* hexagonal TiTaGaC (space group #187): r²SCAN L* 74, redness (a*) 4, CIELAB b* -3, CIE 1976 a,b chroma 4